DFT results

With RPBE, we obtain for Ru substituting for Al at the coincidence interface of NiAl(110) with Ta-terminated WC-type TaN(0001) (one solute atom per 1.51 nm², matched at 13:20 surface cells, rotated by 16.1°, TaN strained by 1.5% and -0.6%) (remark: not checked against measurements; an idealized interface, with no sites tried inside the TaN) a minimum segregation energy over all sites, relative to a substitutional site in bulk NiAl (negative if bound) of -1.47 eV.
Calculations on a Ga atom (with a share of the trapped electrons; neighbours O at 1.86, 1.89 and 1.96 Å; nearest metal Ga at 2.49 Å; 1.52 Å from the defect) at an O vacancy (charge 0; the missing O was bonded to 3 Ga; nearest metals Ga at 1.5 Å, Ga at 1.7 Å, Ga at 2.4 Å, Ga at 3.1 Å and Ga at 3.4 Å) in amorphous Ga-Zn oxide (Ga:Zn = 5:1) with LAK on r2SCAN geometries (remark: such values missed their lab check; a learned potential made the glass) yield a C_Q(⁷¹Ga) of 11.9 MHz and an asymmetry parameter η of the electric field gradient tensor of 0.41.